Calculated properties

formula	space group	case	method	calculated VBM–CBM gap [eV]
Sb6Se6Te2S	#8	-	HSEsol	0.48
W2MoCrN4(11-20) slab	#187	film 5.6 angstroms in thickness	HSE	0.00
Al2GaB3N6(10-10) slab	#157	film 12.8 angstroms in thickness	LDA	2.58
CaCoF4(001) slab	#88	film 10.9 angstroms in thickness	r²SCAN+rVV10	2.20
MgHgZnS3(100) slab	#44	film 7.9 angstroms in thickness	r²SCAN	1.88
Li3TaNb2Co3Al3	#44	-	evGW0@PBEsol	0.61
ZrNbGa(100) slab	#139	film 5.7 angstroms in thickness	HSE12s	0.00
CoNi4Si10(101) slab	#87	film 9.1 angstroms in thickness	HSE	0.00
Nb5Ni	-	thin (010)-oriented layer, t_film ≈ 13 Å, surface ∥ parent {110}_cubic, outermost Nb → Ta	HISS+SOC	0.00
Ba5Sb4(001) slab	#64	film 13.5 angstroms in thickness	HSE	1.21
MgZn2WN4(100) slab	#121	film 11.7 angstroms in thickness	HISS	1.73
Fe2Pt3(010) slab	#43	film 6.5 angstroms in thickness	r²SCAN	0.00